ωB97X-D3(BJ) predicts that gaseous CrO2(OiPr)2 (name: diisopropoxodioxochromium) has a shortest Cr–O bond length (central atom to ligand) of 1.548 angstrom, a maximum centre-to-ligand Cr–O distance of 1.730 angstrom, a smallest O–Cr–O bond angle of 108 deg and a ∠(O–Cr–O)_max of 112 deg.